Calculated properties

[r2SCAN meta-GGA] GeO2 (space group #62), In on the Ge site (InGe), 1 out of 8: ΔE_sub = 2.93 eV
[r2SCAN meta-GGA] Au2Ge3Sr2 (space group #11), As on the Ge site (AsGe) (9-fold site), 1 out of 12: ΔE_sub = -0.65 eV
[HSE06 hybrid DFT] Pt2Cu5Ge (space group Pbam), Pd substituting for Pt, 1 in 8: ΔE_sub = 0.03 eV
[HSE06 hybrid DFT] MgTl2SnS4 (space group I-42m), Sb substituting for Sn, 1 in 4: ΔE_sub = 1.67 eV
[DFT (PBEsol)] Ca2CuO3 (space group Immm), Te substituting for Ca, 1 in 10 (remark: doubtful: two programs disagree under PBEsol): ΔE_sub = 5.82 eV
[SOGGA] zinc-blende InSb, Pt on the In site (PtIn), 1 out of 16 (remark: doubtful): ΔE_sub = 0.55 eV
[TPSS] Pt5SbSn (space group #123), Pb on the Sb site (PbSb), 1 out of 4 (remark: doubtful: it includes the strain energy of another functional's geometry): ΔE_sub = 0.97 eV
[r2SCAN+D3(BJ)] 4Hb-TaS2 (space group P63/mmc), Pd substituting for Ta (site 1 of 2), 1 in 12: ΔE_sub = 3.21 eV
[HSE06+D3(BJ)] alpha-Bi2Se3, Te on the Se site (TeSe) (6-fold site), 1 out of 21: ΔE_sub = 0.55 eV
[BEEF-vdW] O6Pt2RhZn (space group #65), Au on the Pt site (AuPt), 1 out of 6 (remark: doubtful: it includes the strain energy of another functional's geometry): ΔE_sub = 1.99 eV
[DFT (PBEsol)] lithium niobate-type MgO3Ti, Sn on the Mg site (SnMg), 1 out of 8: ΔE_sub = 4.68 eV
[r2SCAN+rVV10] VCr2Mn3 (space group P4/mmm), W substituting for Cr, 1 in 8 (remark: doubtful: it includes the strain energy of another functional's geometry): ΔE_sub = 0.02 eV
[HSE06 hybrid DFT] Ac3O4I (space group P4/mmm), Se substituting for I, 1 in 4: ΔE_sub = 2.41 eV
[DFT (PBEsol)] GeHfO4 (space group #15), Na on the Hf site (NaHf), 1 out of 4 (remark: doubtful: it relaxed to a cell whose proportions differ from the given one's by over 8%): ΔE_sub = 12.15 eV
[DFT (PBEsol)] In2GaBP4 (space group Pm), Ge substituting for P (site 4 of 4), 1 in 16: ΔE_sub = 0.29 eV
[r2SCAN meta-GGA] MoNi2Si3 (space group #160), Sb on the Si site (SbSi) (site 2 of 3), 1 out of 12: ΔE_sub = 1.48 eV
[DFT (PBEsol)] MgPtRh2 (space group #123), Cu on the Rh site (CuRh), 1 out of 16: ΔE_sub = 0.18 eV
[DFT (PBEsol)] BrIN2Sr4 (space group #166), O on the N site (ON), 1 out of 8: ΔE_sub = -2.89 eV
[rMS-RPBEl] Mo2GaC MAX phase (space group P63/mmc), Nb substituting for Mo, 1 in 16 (remark: doubtful: it includes the strain energy of another functional's geometry): ΔE_sub = -0.96 eV
[DFT (PBEsol)] AuCu2S4Sb (space group #121), Ni on the Au site (NiAu), 1 out of 4: ΔE_sub = -0.94 eV
[DFT (PBEsol)] Ti2Rh (space group I4/mmm), Lu substituting for Rh, 1 in 9: ΔE_sub = 3.58 eV
[PET-MAD-S 1.6 (machine-learned potential)] Cu2SiTe4 (space group #111), Ag on the Cu site (AgCu), 1 out of 8: ΔE_sub = 0.16 eV
[r2SCAN meta-GGA] Hf3Se10TiZr, S on the Se site (SSe) (site 2 of 10) in a sheet, 1 out of 20: ΔE_sub = -0.40 eV
[r2SCAN meta-GGA] Ag2CuSbSe4 (space group #121), Li on the Ag site (LiAg), 1 out of 8: ΔE_sub = -1.98 eV
[HSE06 hybrid DFT] C3OSc8 (space group #166), In on the Sc site (InSc) (next to 3 C), 1 out of 16: ΔE_sub = 1.87 eV
[SevenNet-0 (machine-learned potential)] H6Mg2Sr (space group #162), Au on the Mg site (AuMg), 1 out of 6: ΔE_sub = 0.36 eV
[r2SCAN+rVV10] As2Cs2LiNa3 (space group #6), Pb on the Na site (PbNa) (next to 3 As, 1 Li and 2 Na), 1 out of 12: ΔE_sub = 0.88 eV
[r2SCAN+rVV10] layered hexagonal MgMoN2, Na on the Mg site (NaMg), 1 out of 8 (remark: doubtful: it includes the strain energy of another functional's geometry): ΔE_sub = 2.06 eV
[r2SCAN+SOC] Ca2Ge3Pd4Sn (space group #115), As on the Ge site (AsGe) (4-fold site), 1 out of 12: ΔE_sub = -0.14 eV
[r2SCAN+rVV10] Pb8S6SeTe (space group P2/m), Sn substituting for Pb (site 3 of 4), 1 in 16: ΔE_sub = 0.53 eV
[DFT-LDA] zinc-blende AlAs (space group #216), Ni on the Al site (NiAl), 1 out of 16 (remark: doubtful: it includes the strain energy of another functional's geometry): ΔE_sub = 2.51 eV
[DFT (PBEsol)] Cl4Fr2Mn (space group #139), Se on the Cl site (SeCl) (next to 2 Mn), 1 out of 16 (remark: doubtful): ΔE_sub = 2.45 eV